Formula	Case	Theory	Remark	¹⁷O quadrupole coupling C_Q (eQV_zz/h) [MHz]
amorphous InGaZnO4 of low density (4.75 g/cm³)	O atom (bonded to 2 Ga and 1 Zn; 3.13 Å from the defect) at an O vacancy (charge 0; the missing O was bonded to 2 In and 1 Ga; nearest metals Ga at 1.9 Å, In at 1.9 Å, In at 2.4 Å, Zn at 3.3 Å and Zn at 3.4 Å)	LAK on r2SCAN geometries	such values missed their lab check; a learned potential made the glass; the structure isn't a minimum in HSE06	5.27